* Li4 S4 Ti1 (No. 121): optB88-vdW mean electron effective mass 1.08 m_e
* ordered Ge₀.₄Si₀.₆ (No. 12), -1% isotropic strain within the (001) plane: GFN1-xTB (tight binding) (remark: doubtful: the gap is so narrow that the bands may be inverted) mean electron effective mass 0.33 m_e
* Ge1 Mg2 O6 Sn1 (No. 146): PBEsol mean electron effective mass 0.31 m_e
* scandium sesquiselenide (No. 62), +2% isotropic strain within the (100) plane: revTPSS mean electron effective mass 0.77 m_e
* Al2 Ga2 Ge1 O8 (No. 12): r²SCAN+rVV10 mean electron effective mass 0.35 m_e
* ordered Mg₀.₅Zn₀.₅O (No. 156), +1% isotropic strain within the (0001) plane: PW91 mean electron effective mass 0.25 m_e
* Ga4 In4 S1 Se7 (No. 156), +0.75% isotropic strain within the (0001) plane: PBE+D3(BJ) mean electron effective mass 0.09 m_e
* Li1 Te2 Y1 (No. 166): PW91 mean electron effective mass 0.37 m_e